Computed values

Q: What does r²SCAN+rVV10 give for Li2CdSnS4 [Pmn21]?
A: The D_calc is 3.45 g/cm3, the formation energy ΔE_cp relative to the most competing phases is -11 meV/atom and the cohesive energy E_c is 3.55 eV/atom.

As measured, Na2In2SiS6 (Cc) has a density of 3.065 g/cm³ (monoclinic, single crystal, calculated from cell, X-ray).
Task: estimate the r²SCAN result for Na2In2SiS6 [Cc].
Answer: D_calc 2.98 g/cm3, formation energy ΔE_cp relative to the most competing phases -17 meV/atom and cohesive energy E_c 3.69 eV/atom

Task: estimate the r²SCAN result for half-Heusler HoPtSb.
Answer: D_calc 11.39 g/cm3 and formation energy ΔE_cp relative to the most competing phases -194 meV/atom

Q: What does r²SCAN+rVV10 give for SrZn2As2 [Pnma]?
A: The D_calc is 5.65 g/cm3, the formation energy ΔE_cp relative to the most competing phases is 25 meV/atom and the cohesive energy E_c is 3.07 eV/atom.